Computed values

Q: What does r2SCAN+rVV10//rev-vdW-DF2 give for the reaction Al(N(CH3)2)F2* → Al(N(CH3)2)F* + F* on Al/Rh-terminated RhAl(110) (remark: this method puts whole depositions too far uphill)?
A: The surface reaction energy ΔE, each adsorbate in its own cell is 0.75 eV.

Q: What does rev-vdW-DF2//r2SCAN+rVV10 give for the reaction Cl* + H* → HCl(g) (recombinative desorption) at two neighbouring rebonded atoms at a step's foot (Si-Cl and Si-H) on rebonded SB-stepped Si(001)-2×1 surface (otherwise bare) (4.73 nm² simulation cell) (remark: not checked against measurements; a structure isn't fully relaxed; other bonds change too; the steps were kept buckled, though a level form with spins is lower in some methods)?
A: The E$_{rxn}$ to fully separated products is 2.84 eV.

Task: estimate the optB88-vdW//r2SCAN+rVV10 result for the reaction O-H* + MoCl5 → O-MoCl4* + HCl at a full inhibitor layer of (dimethylamino)trimethylsilane (bound by SiMe3(NMe2) + H* → SiC3H9* + C2H7N; 2.0 per nm²), less one molecule per cell, on beta-Si$_{3}$N$_{4}$ (0001) with 6.0 OH and 6.0 NH groups per nm² (1.50 nm² periodic slab model) (remark: not checked against measurements; the slab has a lower form).
Answer: ΔE$_{rxn}$ (separated reactants → adsorbed products) -1.04 eV and reaction energy between isolated reactants and isolated products -0.80 eV

Q: What does RPBE//rev-vdW-DF2 give for the reaction Rh(Cp)* + O* → Rh(cyclo[CCHCHCHCH])* + OH* on Rh(111) (remark: this method puts whole depositions too far uphill)?
A: The surface reaction energy ΔE, each adsorbate in its own cell is 0.95 eV.

Task: estimate the r2SCAN+rVV10 result for the reaction CH3* + H* → CH4(g) (recombinative desorption) at two top atoms that surface each other across a trough (Si-CH3 and Ge-H) on Si(110) slab with the remaining surface sites capped by H atoms (computational cell spanning 1.25 nm^2) (remark: not checked against measurements).
Answer: energy of the separated products relative to the initial state 1.70 eV, reaction energy (to the adsorbed products, before desorption) 1.60 eV and volatile by-product desorption energy 0.10 eV

Q: What does rev-vdW-DF2//r2SCAN+rVV10 give for the reaction Mo(MeCp)(CO)2(NO) → Mo(MeCp)(CO)(NO)* + CO (Mo(MeCp)(CO)2(NO) = dicarbonyl(methylcyclopentadienyl)(nitrosyl)molybdenum) at a full inhibitor layer of aniline (bound by aniline + OH* → C6H6N* + H2O; 4.5 per nm²), less one molecule per cell, on amorphous Al$_{2}$O$_{3}$ film surface with an areal OH density of 7.2/nm² (1.11 nm² periodic slab model) (remark: not checked against measurements; one patch of a glass that a learned potential made; the slab has a lower form)?
A: The reaction energy between isolated reactants and isolated products is 2.24 eV.

Q: What does r2SCAN+rVV10//rev-vdW-DF2 give for the reaction Ru(dmbd)(CO)3* + O* → Ru(dmbd)(CO)2* + CO2* on Ru(0001) (dmbd: 2,3-dimethylbutadiene) (remark: this method puts whole depositions too far uphill; a ligand is bound by another atom than usual)?
A: The surface reaction energy ΔE, each adsorbate in its own cell is 1.01 eV.

Task: estimate the r2SCAN+rVV10//rev-vdW-DF2 result for the splitting of surface-bound Zn(C$_{2}$H$_{5}$) into one zinc adatom and adsorbed C$_{2}$H$_{5}$ on the (111) face of iridium (remark: this method puts whole depositions too far uphill).
Answer: surface reaction energy ΔE, each adsorbate in its own cell -0.25 eV

Q: What does RPBE//rev-vdW-DF2 give for cyclo[C(CH)CCCHCH]* → CHCCHCHCC* on Si-terminated IrSi(011) (b < a < c) (remark: not checked against measurements)?
A: The surface reaction energy ΔE, each adsorbate in its own cell is 1.28 eV.

Task: estimate the RPBE//rev-vdW-DF2 result for the decomposition of surface-bound SiH$_{3}$SiH to surface-bound SiH$_{3}$ and SiH on silicon-terminated C54-TiSi$_{2}$(111) (remark: not checked against measurements).
Answer: surface reaction energy ΔE, each adsorbate in its own cell 0.14 eV

Task: estimate the optB88-vdW//r2SCAN+rVV10 result for the reaction Ru(PhEt)(Et-chd) → Ru(PhEt)* + Et-chd (Ru(PhEt)(Et-chd) = (1-ethyl-1,4-cyclohexadiene)(ethylbenzene)ruthenium) at a full inhibitor layer of bis(dimethylamino)dimethylsilane (bound by SiMe2(NMe2)2 + H* → SiC4H12N* + C2H7N; 2.1 per nm²) on amorphous SiO$_{2}$ film surface with an areal OH density of 4.1/nm² (1.45 nm² periodic slab model) (remark: not checked against measurements; a spectator ligand has slipped on or left its metal; one patch of a glass that a learned potential made; other bonds change too; the slab has a lower form).
Answer: reaction energy between isolated reactants and isolated products 2.09 eV

Task: estimate the optB88-vdW//rev-vdW-DF2 result for SiI$_{3}$OH* → SiI$_{2}$OH* + I* on the Si-terminated (10$\bar{1}$1) surface of hexagonal MoSi$_{2}$ (remark: not checked against measurements; the surface itself rearranges).
Answer: surface reaction energy ΔE, each adsorbate in its own cell -1.39 eV

Q: What does rev-vdW-DF2 give for the loss of one H atom from adsorbed CH$_{3}$OH to the Al/Co-terminated CoAl(110) surface, leaving CH$_{3}$O* and H* (remark: not checked against measurements)?
A: The surface reaction energy ΔE, each adsorbate in its own cell is -1.27 eV.

Task: estimate the RPBE//r2SCAN+rVV10 result for the reaction SiMe2(C2H4CF3)(NMe2) → C7H15F3NSi* + H* (by C-H scission; SiMe2(C2H4CF3)(NMe2) = (dimethylamino)dimethyl(3,3,3-trifluoropropyl)silane) on clean Mo(110) (1.12 nm² periodic slab model) (remark: not checked against measurements).
Answer: ΔE$_{rxn}$ (separated reactants → adsorbed products) 0.07 eV

Task: estimate the optB88-vdW//r2SCAN+rVV10 result for the reaction [C2H5S]* + HfCl4 → Cl* + [C2H5S]HfCl3* at a full inhibitor layer of diethyl sulfide (bound by Et2S → C2H5S* + C2H5*; 2.7 per nm²) on clean W(110) (1.48 nm² periodic slab model) (remark: not checked against measurements; the separated products may be too high).
Answer: reaction energy between isolated reactants and isolated products 1.57 eV

Task: estimate the r2SCAN+rVV10//rev-vdW-DF2 result for cleavage of the Al–CH$_{3}$CH(CH$_{2}$)CH$_{3}$ bond in adsorbed Al(CH$_{3}$CH(CH$_{2}$)CH$_{3}$)(CH$_{2}$CHCH$_{2}$), yielding Al(CH$_{2}$CHCH$_{2}$)* + CH$_{3}$CH(CH$_{2}$)CH$_{3}$*, on Al/Ni-terminated NiAl(110) (remark: this method puts whole depositions too far uphill).
Answer: surface reaction energy ΔE, each adsorbate in its own cell 0.49 eV

Task: estimate the r2SCAN on r2SCAN+rVV10 geometries result for the reaction Si-CH3 + HF → Si-F + CH4 of one molecule with one Si-CH3 bond in Si$_{27}$C$_{18}$O$_{45}$H$_{54}$ supercell representing low-k OSG (SiCOH) with 2 terminal methyls per 3 Si (site selected as typical, Si–C distance 1.84 Å, first shell of 3 O and 1 C for the attacked Si, 3 H and 1 Si for the leaving C, Si–C–neighbor angles 110°, 111°, 111°) (remark: the same calculation in r2SCAN+rVV10 missed its lab check on reaction energies; the glass is a bond-switching model).
Answer: ΔE$_{r}$ (free gas + empty glass → reacted glass + free gaseous byproduct, < 0 if favorable) -1.60 eV

Q: What does HSE06-D3(BJ)//r2SCAN+rVV10 give for the reaction O-H* + Hf(NMe2)4 → O-Hf(NMe2)3* + HNMe2 (Hf(NMe2)4 = tetrakis(dimethylamido)hafnium) at a full inhibitor layer of butylphosphonic acid (bound by BuPO3H2 + OH* → PC4H10O3* + H2O; 4.5 per nm²), less one molecule per cell, on hydroxylated m-ZrO$_{2}$($\bar{1}$11) with 4.5 bridging OH/nm² (1.33 nm² periodic slab model) (remark: not checked against measurements; the reference layer relaxed to a lower form; the separated products may be too high)?
A: The reaction energy between isolated reactants and isolated products is 0.66 eV.

Q: What does r2SCAN+rVV10 give for the reaction O-H* + HfCl4 → O-HfCl3* + HCl on amorphous TiO$_{2}$ film surface with an areal OH density of 4.1/nm² (1.46 nm² periodic slab model) (remark: not checked against measurements; one patch of a glass that a learned potential made)?
A: The ΔE$_{rxn}$ (separated reactants → adsorbed products) is -1.64 eV, the reaction energy between isolated reactants and isolated products is -1.10 eV and the energy required to desorb the gaseous product is 0.54 eV.

Q: What does r2SCAN+rVV10//rev-vdW-DF2 give for splitting of chemisorbed CH$_{2}$NH into adsorbed CH$_{2}$N and a hydrogen adatom on Al-terminated Al$_{3}$Ti(110) (remark: not checked against measurements)?
A: The surface reaction energy ΔE, each adsorbate in its own cell is -0.45 eV.

Task: estimate the PBE0-D3(BJ) on r2SCAN+rVV10 geometries result for the reaction Al-O + H2O → Al-OH + H-O of one molecule with one Al-O bond in amorphous HfAl2O5 (at one 1.77 Å bond picked as typical, with the attacked Al bonded to 4 O, and the leaving O to 2 Al and 1 Hf at angles of 113° and 142° to the bond) (remark: the same calculation in r2SCAN+rVV10 missed its lab check on reaction energies; a learned potential made the glass; other bonds change too; the search is unsure in glasses with a metal; the attacked bond doesn't fully break).
Answer: overall reaction energy from the free gas molecule and guest-free glass to the product (negative if downhill) 0.56 eV

Q: What does rev-vdW-DF2 give for the reaction SiH3OCH3* → CH3O* + SiH3* on Si-terminated TaSi2(10-12) (remark: not checked against measurements)?
A: The surface reaction energy ΔE, each adsorbate in its own cell is -0.39 eV.

Task: estimate the rev-vdW-DF2 result for the reaction CH2CHCH* → CH2CCH* + H* on Cu(111) (remark: not checked against measurements).
Answer: surface reaction energy ΔE, each adsorbate in its own cell 0.39 eV

Task: estimate the optB88-vdW//rev-vdW-DF2 result for the reaction CH3NHCH2* → CH3NHCH* + H* on Si-terminated CoSi2(111) (remark: not checked against measurements).
Answer: surface reaction energy ΔE, each adsorbate in its own cell 0.13 eV

Q: What does rev-vdW-DF2 give for splitting of chemisorbed COOH into adsorbed CO$_{2}$ and a hydrogen adatom on Al-terminated Al$_{3}$Ta(110) (remark: not checked against measurements)?
A: The surface reaction energy ΔE, each adsorbate in its own cell is -0.13 eV.

Q: What does r2SCAN+rVV10//rev-vdW-DF2 give for the reaction SiCl3OC(CH3)(CHC(CH3)(O))* → acac* + SiCl3* on Si-terminated PtSi(011) (axes b < a < c) (acac: acetylacetonate) (remark: not checked against measurements; a lower, chelated state may have been missed)?
A: The surface reaction energy ΔE, each adsorbate in its own cell is -0.14 eV.

Q: What does PBE0-D3(BJ) on r2SCAN+rVV10 geometries give for the reaction Si-O + NH3 → Si-NH2 + H-O of one molecule with one Si-O bond in hydrogen-free a-SiOC containing 9 at.% carbon (Si$_{42}$C$_{10}$O$_{64}$ cell) (single typical site: bond length 1.66 Å, Si under attack with 3 O and 1 C neighbors, departing O with 2 Si neighbors and a bond angle of 129°) (remark: the same calculation in r2SCAN+rVV10 missed its lab check on reaction energies; the glass is a bond-switching model)?
A: The overall reaction energy from the free gas molecule and guest-free glass to the product (negative if downhill) is 0.86 eV.

Q: What does HSE06-D3(BJ)//r2SCAN+rVV10 give for the reaction C4H10O3P* + H2O → BuPO3H2 + OH* at a full inhibitor layer of butylphosphonic acid (bound by BuPO3H2 + OH* → PC4H10O3* + H2O; 5.6 per nm²) on Cu native-oxide surrogate, Cu$_{2}$O(100) with 5.6 bridging OH per square nanometer (1.43 nm² periodic slab model) (remark: r2SCAN+rVV10 missed its lab check on layers' densities and losses)?
A: The ΔE$_{rxn}$ (separated reactants → adsorbed products) is 0.99 eV, the reaction energy between isolated reactants and isolated products is 1.28 eV and the energy required to desorb the gaseous product is 0.29 eV.

Task: estimate the r2SCAN+rVV10 result for the reaction NH2* + aniline → NHPh* + NH3 on AlN(0001) with 3/4 ML NH$_{2}$ and 1/4 ML NH$_{3}$ on the top-layer Al atoms (1.00 nm² periodic slab model) (remark: not checked against measurements; the polar slab has an unscreened field).
Answer: ΔE$_{rxn}$ (separated reactants → adsorbed products) 0.01 eV

Task: estimate the RPBE//rev-vdW-DF2 result for the reaction Al(CH3CH(CH2)CH3)2Cl* → Al(CH3CH(CH2)CH3)2* + Cl* on Al/Ir-terminated IrAl(110) (remark: this method puts whole depositions too far uphill; an adsorbate has partly split).
Answer: surface reaction energy ΔE, each adsorbate in its own cell 0.03 eV

Q: What does rev-vdW-DF2 on r2SCAN+rVV10 geometries give for the reaction Si-O + HF → Si-F + H-O of one molecule with one Si-O bond in a-Hf$_{2}$Si$_{2}$O$_{5}$N$_{2}$ (at one 1.59 Å bond picked as typical, with the attacked Si bonded to 2 O and 2 N, and the leaving O to 1 Si and 1 Hf at an angle of 171° to the bond) (remark: the same calculation in r2SCAN+rVV10 missed its lab check on reaction energies; a learned potential made the glass; other bonds change too; the search is unsure in glasses with a metal; the attacked bond doesn't fully break)?
A: The overall reaction energy from the free gas molecule and guest-free glass to the product (negative if downhill) is -0.35 eV.

Q: What does RPBE//rev-vdW-DF2 give for the splitting of surface-bound NO into adsorbed nitrogen and oxygen atoms on Si-terminated tetragonal WSi$_{2}$(112) (remark: not checked against measurements; the surface itself rearranges)?
A: The surface reaction energy ΔE, each adsorbate in its own cell is -2.52 eV.